OH-terminated amorphous SiO2 (4.1 OH nm⁻²), surface O atom (bonded to Si, and to Ta of the adsorbate; level with the adsorbate-free surface's top heavy atom; one of 2 alike) beside the adsorbed product of the step O-H* + O-TaCl4* → (O)2TaCl3* + HCl (earlier: TaCl5 binds at O-H and loses Cl as HCl), adsorbed at an areal density of 0.69/nm² by HSE06 ΔSCF on r2SCAN+rVV10 geometries (remark: its lab check passed, but had no case like this; one small patch, and a learned potential made the glass; the surface is metastable, as it has a lower form; the product may have lower forms) -> O 1s XPS binding energy referred to the vacuum level of the surface before adsorption and calibrated to a single measured peak 537.64 eV, O 1s CLS relative to the substrate component -0.53 eV